When the gas-phase reaction Ni(acac)2 → Ni(acac) + acac (acac: acetylacetonato) is calculated with PBE0-D3(BJ) (remark: a ground state's spin is unsure), the Ni-O bond distance to the departing ligand in the reactant complex is 1.856 angstrom, the overall Wiberg-Mayer bond order between the leaving ligand and the rest of the complex is 0.74, the sum of Bader atomic charges over the leaving ligand in the reactant is -0.59 e and the electronic bond dissociation energy without fragment relaxation is 451 kJ/mol.